Crystal  Space group  System  Theory  Result  experiment
P2 Pt2 Se1 Si1  Pca2₁  -  r2SCAN+rVV10  density 9.37 g/cm3; decomposition energy (negative if stable) 41 meV/atom; cohesive energy 5.20 eV per atom  -
La8 N16 Sr1 Zr7  R-3m  -  DFT-r2SCAN  density 7.11 g/cm3; cohesive energy 6.34 eV per atom; electronic DOS g(E_F) 0.241 per eV per atom  -
Rh3In3Sn  P21/m  -  DFT-r2SCAN  density 9.98 g/cm3; decomposition energy (negative if stable) 4 meV/atom; cohesive energy 4.32 eV per atom; electronic DOS g(E_F) 0.28 per eV per atom  -
Ni2 O12 Rb2 S3  P2₁3  -  r2SCAN+U  density 3.90 g/cm3; decomposition energy (negative if stable) -10 meV/atom  -
Cu1 Ga1 Pt2  Pmmn  -  DFT-r2SCAN  density 15.57 g/cm3; decomposition energy (negative if stable) 39 meV/atom; cohesive energy 4.99 eV per atom; electronic DOS g(E_F) 0.29 per eV per atom  -
Bi8 Ni4 Pb4 Rb1  P2₁  -  DFT-r2SCAN  density 8.25 g/cm3; decomposition energy (negative if stable) 29 meV/atom; cohesive energy 2.94 eV per atom; electronic DOS g(E_F) 0.19 per eV per atom  -
B6 Ba3 Ca5 N12 Na2  P2/m  -  DFT-r2SCAN  density 3.55 g/cm3; decomposition energy (negative if stable) -13 meV/atom; cohesive energy 5.30 eV per atom  -
Te4 Tl4 Zr1  R-3  -  r2SCAN+rVV10  density 7.85 g/cm3; decomposition energy (negative if stable) 32 meV/atom; cohesive energy 3.39 eV per atom  -
Ba3 Cl1 In1 S4  I4/mcm  -  r2SCAN+rVV10  density 4.57 g/cm3; decomposition energy (negative if stable) -21 meV/atom; cohesive energy 4.68 eV per atom  -
IrSi64  R-3m  -  DFT-r2SCAN  density 2.54 g/cm3; decomposition energy (negative if stable) 58 meV/atom; cohesive energy 4.67 eV per atom; electronic DOS g(E_F) 0.14 per eV per atom  -
Ca1 Cs4 Na3 Sb1 Te3  C2/m  -  r2SCAN+rVV10  density 3.93 g/cm3; decomposition energy (negative if stable) 14 meV/atom; cohesive energy 2.76 eV per atom  -
SnTe  P63mc  -  r2SCAN+rVV10  density 5.09 g/cm3; decomposition energy (negative if stable) 196 meV/atom; cohesive energy 3.04 eV per atom  SnTe (Fm-3m): cohesive energy = 568 kJ/mol, or 2.94 eV per atom (heats of formation); SnTe (NaCl structure, Fm-3m): density = 6.51 g/cm³
N3 Sc1 Zn3  P6₃/mmc  -  DFT-r2SCAN  density 5.89 g/cm3; decomposition energy (negative if stable) -9 meV/atom; cohesive energy 3.90 eV per atom  -
Zr2TaC2Sb2  R-3m  -  DFT-r2SCAN  density 7.95 g/cm3; decomposition energy (negative if stable) 86 meV/atom; cohesive energy 6.34 eV per atom; electronic DOS g(E_F) 0.42 per eV per atom  -
In12 Sn5 Te12  I-43m  -  DFT-PBEsol  density 5.64 g/cm3; decomposition energy (negative if stable) 38 meV/atom  -
Al1 Be1 Cu1 Mg1 S4  P2₁  -  DFT-r2SCAN  density 2.86 g/cm3; decomposition energy (negative if stable) 42 meV/atom; cohesive energy 4.27 eV per atom  -
N6 Sc1 W3  C2/m  without spin polarization  DFT-r2SCAN  density 9.43 g/cm3; cohesive energy 6.32 eV per atom; electronic DOS g(E_F) 0.197 per eV per atom  -
As3 Au2  C2/m  -  DFT-r2SCAN  density 9.13 g/cm3; decomposition energy (negative if stable) -14 meV/atom; cohesive energy 3.14 eV per atom  -
Ga1 Hf1 Se3  R-3  -  r2SCAN+rVV10  density 6.54 g/cm3; decomposition energy (negative if stable) 120 meV/atom; cohesive energy 4.64 eV per atom  -
B6 Mg1 Ti2  P6/mmm  -  DFT-r2SCAN  density 3.86 g/cm3; decomposition energy (negative if stable) 4 meV/atom; cohesive energy 6.14 eV per atom; electronic DOS g(E_F) 0.10 per eV per atom  -
Ga1 Li2 S8 Tl1 Zn4  P-42m  -  r2SCAN+rVV10  density 4.13 g/cm3; decomposition energy (negative if stable) 7 meV/atom; cohesive energy 3.46 eV per atom  -
Po3 Sb2  C2/m  -  r2SCAN+D4  density 8.18 g/cm3; decomposition energy (negative if stable) -6 meV/atom; electronic DOS g(E_F) 0.01 per eV per atom  -
Cs2In2Sb2As  P21/c  -  DFT-PBEsol  density 5.31 g/cm3; decomposition energy (negative if stable) -20 meV/atom  -
Ba2 Er1 Nb1 O6  I4/m  -  DFT-r2SCAN  density 7.03 g/cm3; decomposition energy (negative if stable) -78 meV/atom  -
Rh4Pd2Pt  R-3m  -  DFT-r2SCAN  density 13.61 g/cm3; decomposition energy (negative if stable) 12 meV/atom; cohesive energy 5.09 eV per atom; electronic DOS g(E_F) 1.37 per eV per atom  -
Pt1 Ta4 Zn2  I4/mmm  -  DFT-r2SCAN  density 15.09 g/cm3; decomposition energy (negative if stable) 260 meV/atom; cohesive energy 5.85 eV per atom; electronic DOS g(E_F) 0.71 per eV per atom  -
Bi2 In1 Lu1 S6  Pmn2₁  -  r2SCAN+rVV10  density 6.16 g/cm3; decomposition energy (negative if stable) 19 meV/atom; cohesive energy 4.07 eV per atom  -
CsRbKSnBS5  P-1  -  r2SCAN+rVV10  density 3.17 g/cm3; decomposition energy (negative if stable) 15 meV/atom; cohesive energy 3.85 eV per atom  -
K1 Mg1 O6 Sb1 Sn1  P-3  -  r2SCAN+rVV10  density 4.99 g/cm3; cohesive energy 4.61 eV per atom  -
CuReO4  I-4  -  r2SCAN+U+rVV10  density 5.72 g/cm3; decomposition energy (negative if stable) 74 meV/atom  CuReO4 (phase not stated): density = 5.7 g/cm³
Ge1 Li2 O3  Cmc2₁  -  DFT-r2SCAN  density 3.53 g/cm3; decomposition energy (negative if stable) 5 meV/atom; cohesive energy 4.72 eV per atom  density = 3.53 g/cm³ (294 K)
BaPt8HgSi8  P1  -  DFT-r2SCAN  density 10.80 g/cm3; decomposition energy (negative if stable) 15 meV/atom; cohesive energy 5.47 eV per atom; electronic DOS g(E_F) 0.14 per eV per atom  -